First-principles data

Calculations on orthorhombic Pt-Ni-Ag-Al compound PtNiAg₂Al₆ (space group Amm2) with HSE06 yield an average DOS within approximately ±0.2 eV of the Fermi level of 0.181 states/eV per atom.

Calculations on tetragonal Sr-Zn compound SrZn₆ (space group P4/mmm) with MS2 yield an average DOS within approximately ±0.2 eV of the Fermi level of 0.497 states/eV per atom.